Mn<sub>2</sub>Sc<sub>3</sub>In<sub>2</sub>Ti<sub>4</sub>N<sub>8</sub> (space group P-3m1), neutral In vacancy by DFT-r2SCAN → change in net spin moment caused by a single vacancy 0.38 Bohr magnetons